DFT results

At the r2SCAN+rVV10 with HSE06 band edges level, an Ia-3 La2O3(110)/Fd-3m Si(110) junction shows a band offset VBM(film) − VBM(substrate) of -3.20 eV and a band offset CBM(film) − CBM(substrate) of 0.597 eV. Measurements on the interface of Si with La2O3 find a valence band offset of 3 eV (Si's edge is the higher, film, XPS) and a conduction band offset of 2.3 eV (La2O3's edge is the higher, film, XPS).